DFT results

Ru(0001) (clean) vs. a-Ta2O5 (4.7 OH nm⁻²), initial uptake of tricarbonyl(1,3-cyclohexadiene)ruthenium with no inhibitor, gas-phase precursor at a pressure of 10 Pa / transition-state theory on r2SCAN+rVV10 (no better than guessing on published processes) (remark: this method missed its lab check on sticking probabilities; first steps on ideal surfaces, not a film's selectivity; one patch of a glass that a learned potential made; the slab has a lower form; this approach missed its lab check on selectivity; uptake on Ru(0001) may be too high; uptake on Ta2O5 may be too low) / log10(R_Ru(0001)/R_Ta2O5) for uptake at 150 °C 11.8 / log10(R_Ru(0001)/R_Ta2O5) for uptake at 250 °C 11.0 / log10(R_Ru(0001)/R_Ta2O5) for uptake at 350 °C 10.1